Within PET-OMAD-S (machine-learned potential), ZnPb4S4Se (space group R3m) is found to have a lowest optical phonon frequency at Γ (imaginary shown as negative) of 29.16 cm-1. Within PBEsol, C3H9Br2IS (space group C2/c) (at a pressure of 4 GPa) is found to have a lowest optical phonon frequency at Γ (imaginary shown as negative) of -51.16 cm-1. Within rVV10, CO2 (space group P4_2/mnm) (at a pressure of 2 GPa) is found to have a lowest optical phonon frequency at Γ (imaginary shown as negative) of 127.3 cm-1. Within MACE-MPA-0 (machine-learned potential), SnIn2Ni4Sb (space group Pm) is found to have a lowest optical phonon frequency at Γ (imaginary shown as negative) of 75.87 cm-1. Within PBEsol, FeMn2As (space group F-43m) is found to have a lowest optical phonon frequency at Γ (imaginary shown as negative) of 221.9 cm-1. TiW4 (space group I4/m) was studied in PET-MAD-S 1.6 (machine-learned potential), where its lowest optical phonon frequency at Γ (imaginary shown as negative) equals 137.4 cm-1. Within HSE06, SnTi3N (space group Cmcm) is found to have a lowest optical phonon frequency at Γ (imaginary shown as negative) of 100.6 cm-1. NiCoTa (space group Cmcm) was studied in HISS, where its lowest optical phonon frequency at Γ (imaginary shown as negative) equals 121.9 cm-1.